Simulation summary

When a PKA on the Mg sublattice of MgO [Fm3̄m] (E_PKA = 117 eV, single run, coordination 6 O, 184-atom box, 0 K, recoil angle ≈3° to [100] and 3° to a PKA-to-neighbor bond vector, impact parameter b = 0.1 Å for O 2.1 Å ahead) is calculated with r²SCAN molecular dynamics, the kinetic energy of the primary knock-on atom at 384.12 fs is 0.56 eV.